Formula & Space group & System & Functional & Remark & Result \\
\hline
Sn$_5$Te$_6$(110) slab & C2/m, no. 12 & slab: large & the study of adsorption in HSE06+D4 (starting from r²SCAN's structures) & - & E$_{ads}$(H) from HSE06+D4 0.32 eV \\
InScSe$_2$(0001) slab & R$\bar{3}$m, no. 166 & - & the study of adsorption in HSE06+D4 (starting from r²SCAN+rVV10's structures) & - & E$_{ads}$(H) from HSE06+D4 1.24 eV \\
Nb3Al2C & P4132 & (110) surface & the study of adsorption in HSE06+D4 (starting from r²SCAN's structures) & - & E$_{ads}$(H) from HSE06+D4 -1.22 eV \\
Ag2MgSiTe4 & #121 & (001)-oriented surface & the study of adsorption in HSE06+D4 (starting from r²SCAN+rVV10's structures) & - & E$_{ads}$(H) from HSE06+D4 0.85 eV \\
Cu$_2$NiO$_3$(021) slab & Pmmn, no. 59 & slab: large & the study of adsorption in HSE06+D4 (starting from r²SCAN's structures) & - & E$_{ads}$(H) from HSE06+D4 -1.208 eV \\
ScPt2Si & Pnma & (110) surface & the study of adsorption in HSE06+D4 (starting from r²SCAN's structures) & - & E$_{ads}$(H) from HSE06+D4 -0.88 eV; ΔE$_{ads}$(CO) at the HSE06-D4 level -1.87 eV; HSE06+D4 adsorption energy difference ΔE_H* − ΔE_CO* 0.99 eV \\
Ti6N5 & C2/m & (131) surface & the study of adsorption in HSE06+D4 (starting from r²SCAN's structures) & - & E$_{ads}$(H) from HSE06+D4 -0.79 eV; E$_{ads}$(Cl) from HSE06+D4 -2.41 eV; hydrogen adsorption energy minus chlorine adsorption energy using HSE06 with the D4 dispersion correction 1.62 eV \\
orthorhombic Sr2Ge & Pnma & (001) surface & the study of adsorption in HSE06+D4 (starting from r²SCAN's structures) & at this coverage & E$_{ads}$(H) from HSE06+D4 -0.06 eV \\
Cr$_2$O$_6$U(10$\bar{1}$1) slab & P$\bar{3}$1m, no. 162 & - & the study of adsorption in HSE06+D4 (starting from r²SCAN's structures) & - & E$_{ads}$(H) from HSE06+D4 -1.09 eV; ΔE$_{ads}$(CH$_3$) at the HSE06-D4 level -0.90 eV; HSE06+D4 adsorption energy difference ΔE_H* − ΔE_CH$_3$* -0.19 eV \\
Cu$_6$In$_6$Na(010) slab & Immm, no. 71 & - & the study of adsorption in HSE06+D4 (starting from r²SCAN's structures) & - & E$_{ads}$(H) from HSE06+D4 -0.24 eV \\
Be$_2$Rh$_2$Zn(210) slab & P4/mbm, no. 127 & - & the study of adsorption in HSE06+D4 (starting from r²SCAN's structures) & - & E$_{ads}$(H) from HSE06+D4 -0.87 eV; ΔE$_{ads}$(CO) at the HSE06-D4 level -2.28 eV; HSE06+D4 adsorption energy difference ΔE_H* − ΔE_CO* 1.41 eV \\
Cu$_3$La$_2$Pd$_4$(041) slab & Cmce, no. 64 & - & the study of adsorption in HSE06+D4 (starting from r²SCAN's structures) & - & E$_{ads}$(H) from HSE06+D4 -0.75 eV; ΔE$_{ads}$(CO) at the HSE06-D4 level -1.57 eV; HSE06+D4 adsorption energy difference ΔE_H* − ΔE_CO* 0.81 eV \\
CGaTi$_6$(3$\bar{2}$$\bar{1}$2) slab & R$\bar{3}$, no. 148 & - & the study of adsorption in HSE06+D4 (starting from r²SCAN's structures) & - & E$_{ads}$(H) from HSE06+D4 -1.15 eV; E$_{ads}$(S) from HSE06+D4 -4.28 eV; hydrogen adsorption energy minus sulfur adsorption energy using HSE06 with the D4 dispersion correction 3.13 eV \\
C14 Laves phase KAu2 & P63/mmc & (0001) surface & the study of adsorption in HSE06+D4 (starting from r²SCAN's structures) & - & E$_{ads}$(H) from HSE06+D4 -0.41 eV \\
LaPd$_4$Y(100) slab & F$\bar{4}$3m, no. 216 & - & the study of adsorption in HSE06+D4 (starting from r²SCAN's structures) & - & E$_{ads}$(H) from HSE06+D4 -0.92 eV \\
Mo$_{11}$Ta$_5$(110) slab & P4/mmm, no. 123 & - & the study of adsorption in HSE06+D4 (starting from r²SCAN's structures) & - & E$_{ads}$(H) from HSE06+D4 -1.09 eV \\
CuP$_2$SbTe$_6$(0001) slab & R$\bar{3}$, no. 148 & - & the study of adsorption in HSE06+D4 (starting from r²SCAN+rVV10's structures) & at this coverage & E$_{ads}$(H) from HSE06+D4 0.83 eV \\
GaN$_2$Ti$_4$(130) slab & Cmcm, no. 63 & - & the study of adsorption in HSE06+D4 (starting from r²SCAN's structures) & - & E$_{ads}$(H) from HSE06+D4 -1.34 eV; E$_{ads}$(N) from HSE06+D4 -2.45 eV; hydrogen adsorption energy minus nitrogen adsorption energy using HSE06 with the D4 dispersion correction 1.11 eV \\
double perovskite barium manganese tungstate(111) slab & - & - & the study of adsorption in HSE06+D4 (starting from r²SCAN's structures) & - & E$_{ads}$(H) from HSE06+D4 0.49 eV \\
ordered Cd$_{0.125}$Zn$_{0.875}$O(10$\bar{1}$0) slab & P3m1, no. 156 & - & the study of adsorption in HSE06+D4 (starting from r²SCAN's structures) & - & E$_{ads}$(H) from HSE06+D4 -0.45 eV \\
Bi$_2$Pd$_8$Sb(100) slab & C2/m, no. 12 & - & the study of adsorption in HSE06+D4 (starting from r²SCAN's structures) & - & E$_{ads}$(H) from HSE06+D4 -0.30 eV; E$_{ads}$(S) from HSE06+D4 -0.90 eV; hydrogen adsorption energy minus sulfur adsorption energy using HSE06 with the D4 dispersion correction 0.60 eV \\
B$_3$Ir$_2$(10$\bar{1}$0) slab & P6$_3$/mmc, no. 194 & - & the study of adsorption in HSE06+D4 (starting from r²SCAN's structures) & - & E$_{ads}$(H) from HSE06+D4 -0.19 eV \\
Ho2Pd2Pb & P4/mbm & (201) surface & the study of adsorption in HSE06+D4 (starting from r²SCAN's structures) & - & E$_{ads}$(H) from HSE06+D4 -0.70 eV; E$_{ads}$(N) from HSE06+D4 -0.35 eV; hydrogen adsorption energy minus nitrogen adsorption energy using HSE06 with the D4 dispersion correction -0.35 eV \\
C$_4$HfTa$_3$(100) slab & Pm$\bar{3}$m, no. 221 & - & the study of adsorption in HSE06+D4 (starting from r²SCAN's structures) & on one of two sides that nearly tie & E$_{ads}$(H) from HSE06+D4 -0.08 eV \\